Calculated properties

## extra O atom at an interstitial site near the amorphous Al2O3/amorphous InGaZnO4 interface, in a-InGaZnO4, 0.5 Å from interface 2, nearest neighbours 1 O + 1 Zn (q = +2) and 1 Al + 2 In + 1 Zn (q = -2)
HISS results
remark: one site in one model; not converged with the cell's size; the same calculation in HSE06 missed its lab check
effective correlation energy U for defect charge q = +1: 1.00 eV

## monoclinic HfO2 [#14], O-site N adjacent to Hf-site Sc, charge +1, spin 1/2, on the O site with 3 Hf at a mean 2.08 Å, about C1 symmetry, nucleus: O with 2 Hf at 2.02 to 2.10 Å and 1 Sc at 2.10 Å, 2.63 Å from the atom with the most spin
hybrid DFT (HSE06) results
site-projected net spin of p character (PAW sphere): 0.019 electrons

## ordered Hf0.5Zr0.5O2 [#7], Hf-site W adjacent to a Zr vacancy, polar orthorhombic phase, Hf and Zr in alternate (001) planes, charge -3, spin 1/2, about C1 symmetry, nucleus: O with 1 W at 1.77 Å and 1 Zr at 2.20 Å, 1.77 Å from the atom with the most spin
PBEsol on HSE06 geometries results
isotropic hyperfine parameter a for ¹⁷O: 0.91 MHz
¹⁷O dipolar hyperfine coupling T (A∥ = a_iso + 2T): -2.40 MHz
nuclear quadrupole coupling constant of ¹⁷O: 1.20 MHz
Voronoi atomic spin population ρ: -0.006 electrons

## gas-phase dissociative electron attachment e⁻ + MgCp(SMe) → MgCp⁻ + SMe
CCSD(T)//ωB97X-D3(BJ) results
remark: not checked against measurements
thermodynamic energy threshold E_thr at 0 K: 2.34 eV